| compound | space group | case | method | remark | result |
|---|---|---|---|---|---|
| an O vacancy with added NH near the interface of amorphous Al2O3 on amorphous InGaZnO4 | - | 1.5 Å into the amorphous InGaZnO4 from interface 1 | HISS | one site in one model; the passivant doesn't stay bonded at the defect; includes a wider rearrangement of the stack; an unsure charge correction; the same calculation in HSE06 missed its lab check | (+6/+5) charge transition level above the a-InGaZnO4 VBM 1.86 eV; (+5/+2) charge transition level above the a-InGaZnO4 VBM 2.26 eV |
| non-crystalline In–Ga–Zn oxide with [In]:[Ga]:[Zn] = 3:2:1 | - | O atom (bonded to 2 In and 1 Ga; 2.77 Å from the defect) at interstitial H (charge -1; as a hydroxyl; nearest metals Ga at 2.4 Å, In at 2.8 Å, In at 3.0 Å, In at 3.2 Å and Ga at 3.2 Å) | LAK on r²SCAN geometries | such values missed their lab check; a learned potential made the glass; it may ionize in a larger cell; metals trap two of the electrons, and in HSE06 such forms are almost never as stable as charge +1; includes a lasting rearrangement of the glass | C_Q (e²qQ/h) of ¹⁷O 5.11 MHz |
| the reaction SiH3N(CH3)2* → N(CH3)2* + SiH3* on Si-terminated tetragonal MoSi2(112) precovered with 8.1 Cl per nm² | - | 1.24 nm² cell | rev-vdW-DF2 | this method missed its lab check on clean surfaces' barriers; the surface itself rearranges; the layer has a lower arrangement that the search missed; the layer rearranges into a higher form than its reference, and a lower one may exist; may include a further rebuilding of the surface | Ea from the adsorbed reactant 3.14 eV |
| a-SiOₓ with x = 1.5 and one extra Ag atom | - | charge state q = +1, lowest-energy site per supercell, averaged over supercells | r²SCAN | this method missed its lab check; the glass is a bond-switching model | distance from Ag to its nearest neighbor 2.31 angstrom |
| breaking of the Si-N bond by HF2⁻(aq) in SiN_x modeled as the cluster Si(NH2)2(OH)-NHSiH3 | - | 4 additional explicit water molecules, 1 M etchant, associative mechanism | ωB97M-V/SMD//B3LYP-D4 | this method missed its lab check; in ωB97M-V/SMD it lies below a neighboring minimum, so is no barrier from that side | Gibbs free energy of TS3 (H transfer) relative to the separated reactants at 25 °C 29.6 kJ mol⁻¹; ΔG(TS4) vs. separated reactants (Si–N cleavage, 25 °C) 8.6 kJ mol⁻¹ |
| bare Cu(111) slab | - | O atom (bonded to 3 Cu of the surface; one of 2 alike) of the adsorbed product of the step O2 → O* + O* (O2 dissociates at its O-O bond), adsorption density 1.14 nm⁻² | RPBE ΔSCF on r²SCAN+rVV10 geometries | the product may have lower forms | O 1s core-level binding energy relative to EF (calibrated against one experimental peak) 529.12 eV |
| SiO2 on 4H-SiC(1-100) | - | O atom (bonded to 1 C at 1.45 Å and 1 Si at 1.63 Å with an angle of 118°; 2.6 Å from the defect's centre; 1.0 Å into the amorphous SiO2 from the interface) at a Si dangling bond (backed by three C) (charge -1; 0.2 Å into the 4H-SiC from the interface) in a stack | HSE06 ΔSCF | atoms' shifts narrowly missed their lab check; one small model of the interface | ΔBE(O 1s) vs. the interior mean of defect-free amorphous SiO2 -1.65 eV |
| PdSi | Pnma, #62 | structure type MnP, b < a < c, shear plane (101), shear direction [010], all other σij = 0 | r²SCAN | - | Cauchy shear stress at 15.8% shear strain 9.35 GPa; Cauchy shear stress at 17.5% shear strain 7.83 GPa |
| tantalum (110) surface, bare before adsorption, with 26.1 × 10¹⁴ O atoms/cm² adsorbed | - | removal of one surface atom as TaO2(g), in-plane supercell area: 0.92 nm2 | RPBE//r²SCAN+rVV10 | not checked against measurements; a rebuilt layer, which a real surface needn't reach; an upper bound | lowest removal energy found among the sites, with any ligands supplied by the surface 4.91 eV |
| a regular Si-Si bond near the interface of Si4O5N2 on Si(001) | - | 0.1 Å into the amorphous Si4O5N2 from interface 2 | HISS | one site in one model; shallow levels aren't counted; a lower state of another sort isn't counted | stable charge q for EV ≤ EF ≤ EC of Si 0.00 e |
| non-crystalline In–Ga–Zn oxide with [In]:[Ga]:[Zn] = 3:1:2 | - | O atom (bonded to 2 In and 1 Zn; to 3 In and 1 Zn without the defect; 1.53 Å from the defect) at interstitial H (charge +1; as a hydroxyl; nearest metals Ga at 2.3 Å, In at 2.7 Å, In at 2.7 Å, In at 2.9 Å and In at 2.9 Å) | r²SCAN | not checked against measurements; a learned potential made the glass; includes a lasting rearrangement of the glass; without the cell's charged background, about 0.2 eV higher per unit of positive charge; with the core hole its sign may differ | initial-state chemical shift of the O 1s binding energy from its mean in the defect-free film -0.45 eV; O 1s binding energy shift without final-state effects, relative to the same atom in the absence of the defect -0.06 eV |
| HfZrO4 | Pc | C on O's site next to Y on Zr's site, polar orthorhombic phase, Hf and Zr in alternate (001) planes, charge +2, spin 1/2, on the O site with 2 Hf and 2 Zr at a mean 2.19 Å, about C1 symmetry, nucleus: Hf with 7 O at 2.03 to 2.27 Å, 3.23 Å from the atom with the most spin | r²SCAN on HSE06 geometries | - | ∫(ρ↑ − ρ↓) dV over the atom's Voronoi cell 0.012 electrons |
| Mo3Al | Pm-3n, #223 | Ni substitutional on Mo, Δμi ≤ 0 and vacancy E_f ≥ 0 as the only bounds on the rich limits, no limits from other compounds | RPBE on r²SCAN geometries | not checked against measurements | dissolution energy of Ni from bulk Ni (Mo-rich) 1.04 eV; dissolution energy of Ni from bulk Ni (Al-rich) 0.73 eV |
| adsorbate-free Al(111) surface | - | ordered monolayer of the thiol C12H26S (R-SH → RS* + ½ H2, R = dodecyl), 4.84 molecules/nm², 1 per cell | rev-vdW-DF2 | not checked against measurements; a thicker slab binds a little more weakly | SAM formation energy per molecule vs the unfunctionalized surface and gas-phase precursor (negative if exothermic) -2.08 eV; monolayer formation energy per unit area from the uncoated surface and the gas (negative if favourable) -10.1 eV/nm² |
| reaction Ru(CO)4* → Ru(CO)3* + CO* on Ru/Si-terminated CsCl-type RuSi(110) precovered with 6.2 CH3 per nm² | - | periodic surface cell of 0.97 square nanometres | harmonic transition-state theory on optB88-vdW//rev-vdW-DF2 | the same calculation in rev-vdW-DF2 missed its lab check on clean surfaces' barriers; the surface itself rearranges; the layer rearranges into a higher form than its reference, and a lower one may exist; no saddle, as the path falls straight to the products; may be too fast, as any rise to the separated fragments isn't counted | base-10 logarithm of the reaction probability per incident gas molecule at 300 °C, if not blocked by the layer 0.0 |
| Mg at the coincidence interface of Mo(110) with Si-terminated 3C-SiC(111) | - | one solute atom per 0.84 nm², matched at 6:5 surface cells, rotated by 19.5°, SiC strained by 2.3% and 0.2% | GGA-PBEsol | not checked against measurements; an idealized interface, with no sites tried inside the SiC | energy change on moving the solute from a substitutional site in bulk Mo to the most stable segregation site -0.58 eV |
| amorphous In-Ga-Zn oxide (In:Ga:Zn = 10:1:1) | - | O atom (bonded to 3 In and 1 Ga at 1.86 to 2.61 Å), defect-free, quenched sample 5 | r²SCAN with semicore states | such values missed their lab check; a learned potential made the glass | C_Q (e²qQ/h) of ¹⁷O 2.57 MHz |
| Al(C2H5)Cl2 adsorbed on the Al/Ru termination of RuAl(110) | - | - | detailed balance with unit sticking on RPBE//rev-vdW-DF2 | the same calculation in rev-vdW-DF2 missed its lab check on binding energies | log10(kd/s⁻¹) for desorption at 200 °C 7.4; log10(kd/s⁻¹) for desorption at 300 °C 9.2; log10(kd/s⁻¹) for desorption at 400 °C 10.5 |
| amorphous SiC:H with a hydrogen content of 42 at.% (simulation cell Si40C44H60) | - | reaction Si-C + HCl → Si-Cl + H-C of one molecule with one Si-C bond, reacting bond 1.88 Å long, chosen for a low transition-state energy, attacked atom Si bonded to 3 C and 1 Si, leaving atom C bonded to 2 H and 2 Si, angles 111°, 111° and 112° to the bond | r²SCAN+rVV10 | not checked against measurements; the glass is a bond-switching model | energy of the pre-reaction complex relative to the gas-phase molecule and the bare glass -0.34 eV |
| InGaZnO4 | P2/m, #10 | Al substitutional on Ga adjacent to a native O interstitial, cation-ordered structure, total magnetic moment 1 μB for q = -1 and 0 μB for q = -2, metastable configuration at q = -2 | HISS | one charge is never the lowest (negative U); the pair isn't bound at some charges; this method missed its lab check | (−1/−2) charge transition level above the VBM 2.92 eV; (−1/−2) charge transition level below the CBM 1.12 eV |
| CH3CHCH/NiAl(100) (Al-terminated) | - | - | r²SCAN+rVV10//rev-vdW-DF2 | the same calculation in rev-vdW-DF2 missed its lab check | formation energy referenced to gas-phase CH4 and H2 2.04 eV |
| GaN | - | P substitutional on N adjacent to a native Ga interstitial, spin magnetic moments of 0 and 1 μB in charge states +3 and +2, respectively, metastable in charge state +3 | r²SCAN | one charge is never the lowest (negative U) | mass-weighted displacement ΔQ between charge states +3 and +2 4.10 amu^½ Å; largest shift in atomic position between the relaxed +3 and +2 charge states 0.31 angstrom |
| Si | - | substitutional S atom adjacent to a substitutional Sb atom, defect charge +1, point group C3v | HSE06 at r²SCAN's lattice | - | average distance between the defect S and its 3 neighbouring Si atoms in a supercell of 64 lattice sites sampled at a single k-point 2.287 angstrom |
| clean m-ZrO2(-111) | - | C atom (in C4H10N; bonded to 2 H, N and C; one of 2 alike) of reacted Ta(NtBu)(NEt2)3 (split into C12H29N3Ta (on O and Zr) and C4H10N (on Zr)), adsorption density 0.56 nm⁻² | r²SCAN ΔSCF on r²SCAN+rVV10 geometries | not checked against measurements; other products may be lower | core-level C 1s binding-energy shift (relative to C bonded to 2 H, N and C in gaseous Ta(NtBu)(NEt2)3, a mean over 6 such atoms) -0.66 eV; initial-state part of the C 1s shift (relative to C bonded to 2 H, N and C in gaseous Ta(NtBu)(NEt2)3, a mean over 6 such atoms) 0.54 eV; final-state (screening) part of the C 1s shift (relative to C bonded to 2 H, N and C in gaseous Ta(NtBu)(NEt2)3, a mean over 6 such atoms) -1.20 eV |
| WSi2 | I4/mmm, #139 | Sb substitutional on Si | PBEsol on r²SCAN geometries | not checked against measurements; may not be converged with the cell's size | solution energy of Sb relative to bulk Sb and bulk Si 2.67 eV |
| ordered Mg0.25Zn0.75Se | P-43m, #215 | Cr interstitial defect, ordered alloy | DD-RSH-CAM | a lower state may be missing; a further charge may be stable; this method missed its lab check | maximum stable charge state 2 e; lowest value of q among the stable charge states 0.00 e |
| cubic Sc2O3 | - | N interstitial defect | r²SCAN with HSE06 band edges | a lower state may be missing; the guest may have taken a host atom's site; the host's gap may be too narrow | (−1/−3) charge transition level above the VBM 3.38 eV; (−1/−3) charge transition level below the CBM 2.31 eV |
| otherwise clean Ge(001)-(2×1) surface | - | reaction PHC(CH3)3* → PC(CH3)3* + H* (decomposition of an adsorbed fragment; the group's H moves to a surface Ge atom that is bonded to its site, and its P atom bonds to a surface Ge atom that is bonded to its site) at neighbouring atoms of two dimers in one row (Ge-PHC(CH3)3 and Ge-H), 2.56 nm² simulation cell | HSE06-D3(BJ)//r²SCAN+rVV10 | r2SCAN+rVV10 missed its lab check on barriers | forward activation energy 0.95 eV; barrier for the reverse reaction 0.81 eV |
| adsorbate-free GaAs(110) | - | reaction AsH3(g) → AsH2* + H* (dissociative adsorption; AsH2 goes to the Ga atom and H to the Sb atom) at two bonded surface atoms (bare Ga and bare Sb), 1.35 nm² simulation cell | r²SCAN+rVV10 | - | zero-point energy correction to the activation energy from the adsorbed state -0.10 eV; zero-point energy correction to the transition-state energy relative to the separated reactants -0.04 eV; change in the pre-reaction adsorption energy on including ZPE 0.06 eV; ΔZPE of reaction (separated reactants → product) 0.00 eV |
| 2×1-reconstructed, hydrogen-passivated silicon (001) surface under −3.0% epitaxial strain | - | neutral Ga atom on Si's site, computational cell spanning 2.22 nm^2 | rev-vdW-DF2//r²SCAN+rVV10 | r2SCAN+rVV10 missed its lab check | energy to move the atom from the ninth to the sixth atomic layer, negative if favourable 0 eV; segregation energy from the ninth atomic layer to the top atomic layer, with that site's H gone to the gas as ½ H2 (negative if favourable) -0.05 eV |
| MoC | P-6m2, #187 | vacancy-mediated migration of In, Mo-site species + V_Mo pair, chemical-potential range cut off by elemental precipitation or spontaneous vacancies, stability against other compounds not imposed | r²SCAN | this method missed its lab check; diffusion in real samples may be far faster | diffusion activation energy at the equilibrium vacancy concentration under Mo-rich conditions 8.67 eV; diffusion activation energy at the equilibrium vacancy concentration under C-rich conditions 8.24 eV |
| GaF3(01-12) at its sixfold site | - | ligand transfer F* + SiHCl(CH3)2 → Cl* + SiHF(CH3)2, which hands Cl to a top Ga atom (originally bonded to 6 F), 2.01 nm² cell | r²SCAN+rVV10 | - | equilibrium length of the newly formed Cl-Ga bond in the optimized product structure 2.13 angstrom |